DFT results

| Crystal | Space group | Case | Method | Remark | Result | observed |
|---|---|---|---|---|---|---|
| L21 MnNi2Ga | - | - | r2SCAN+SOC | - | magnetic moment 1.2 μB/atom | saturation moment per atom 1.04 μB |
| Rb2AuF5 | P4/mmm | on the lattice of Rb2CuF5 | r2SCAN | - | density of states within about 0.2 eV of the Fermi level 0.619 states/eV per atom | - |
| WRu2In | P4/mmm | - | HSE06 | - | elastic constant C13 156.6 GPa; elastic constant C33 231.4 GPa; elastic constant C44 102.6 GPa; Poisson's ratio (Hill average) 0.308; longitudinal speed of sound in a polycrystal 4.676 km/s; transverse speed of sound in a polycrystal 2.463 km/s | - |
| In2GaP3 | I-4m2 | at a pressure of 1 GPa | r2SCAN | - | change in volume -1.314 % | - |
| HfNbTi2N2 | Pm | - | PBEsol | - | bulk modulus 218 GPa | - |
| Hg2Zn3S2Te3 | R3m | - | HSE06 | - | formation energy -0.5 eV/atom | - |
| MgCuAl | I4mm | - | PBEsol | without LO-TO splitting | highest zone-center phonon 283 cm-1 | - |
| A15 Nb3Bi | - | - | PET-OMAD-S (machine-learned potential) | - | bulk modulus 160 GPa | - |
| KLaS2 (potassium lanthanum sulfide) | P63/mmc | - | PBEsol | - | lowest optical phonon at the zone centre (negative if imaginary) 37.01 cm⁻¹; mean electronic relative permittivity 4.862; long-wavelength refractive index (mean over directions) 2.205; birefringence (extraordinary less ordinary index) -0.296 | - |
| LuCuO2 | R-3m | - | MACE-MPA-0 (machine-learned potential) | - | volume 15 Å³/atom | - |
| Ta2RhCo | P4/mmm | - | PBEsol | - | bulk modulus 253 GPa | - |
| Zn3Ag | Cmmm | using the Cd3Ag cell parameters | r2SCAN+SOC | - | density of states within about 0.2 eV of the Fermi level 0.321 states/eV per atom; mean Fermi velocity 10.71 10⁵ m/s | - |
| TiW4 | R-3m | - | PET-OMat-S (machine-learned potential) | - | elastic constant C44 92.81 GPa; Poisson's ratio (Hill average) 0.343; longitudinal speed of sound in a polycrystal 4.777 km/s; transverse speed of sound in a polycrystal 2.334 km/s; elastic Debye temperature 309.2 K | - |
| Sc3As2 | R-3m | - | HSE06 | - | density of states within about 0.2 eV of the Fermi level 0.601 states/eV per atom; shear modulus (Hill average) 28.78 GPa; Young's modulus (Hill average) 76.10 GPa; elastic constant C11 129.9 GPa; elastic constant C12 38.89 GPa; elastic constant C13 42.37 GPa | - |
| GaAlAs2 | P3m1 | under biaxial strain of +0.5% in the (0001) plane | r2SCAN | - | lattice constant a 4.020 Å; lattice constant c 6.577 Å; density 4.449 g/cm³; mean distance to the nearest neighbour 2.461 Å; shortest distance from Ga to its first shell of neighbours 2.464 Å; longest distance from Ga to its first shell of neighbours 2.466 Å | - |
| Y10PN | P2/m | +1% biaxial strain in the (001) plane | r2SCAN | - | lattice constant a 6.473 Å; lattice constant b 3.679 Å; lattice constant c 15.15 Å; density 4.347 g/cm³; mean distance to the nearest neighbour 3.048 Å; shortest distance from Y to its first shell of neighbours 2.466 Å | - |
| Zr2SbP | P63/mmc | - | SCAN+rVV10 | - | volume 21 Å³/atom | - |
| RuPb2 | I4/mcm | at a pressure of 6 GPa | r2SCAN | - | change in volume -5.025 % | - |
| Lu3TaO7 | C2221 | - | PBEsol | - | lowest optical phonon at the zone centre (negative if imaginary) 63.94 cm⁻¹ | - |
| Ag2ZnGeS4 | I-42m | - | r2SCAN | - | lattice constant a 5.321 Å; lattice constant c 12.12 Å; density 4.666 g/cm³; mean distance to the nearest neighbour 2.330 Å; mean distance from S to its 4 nearest neighbours 2.421 Å | a = 5.746, c = 10.332 Å (Cu2FeSnS4 type, powder XRD); Ag2ZnGeS4 (tetragonal): density 4.6799 g/cm³ (calculated from X-ray cell) |
| Pt2Cu5Ni | I4/mmm | ε_biax = +2% in the (100) plane, all other strains zero | PBEsol | doubtful: two programs disagree under PBEsol | energy relative to the unstrained cell 13.33 meV/atom | - |
| BaMg2As2O8 | R-3 | at 6 GPa | r2SCAN | - | change in volume -8.343 % | - |
| Co4GaAlSn2 | Pmmm | - | PBEsol | - | Poisson's ratio (Hill average) 0.310; longitudinal speed of sound in a polycrystal 5.503 km/s; transverse speed of sound in a polycrystal 2.887 km/s; elastic Debye temperature 407.1 K | - |
| MgZrN2 | R-3m | +2% biaxial strain in the (0001) plane | r2SCAN | - | lattice constant a 3.277 Å; lattice constant c 15.25 Å; density 5.042 g/cm³; mean distance to the nearest neighbour 2.261 Å; shortest distance from Mg to its first shell of neighbours 2.317 Å; longest distance from Mg to its first shell of neighbours 2.317 Å | - |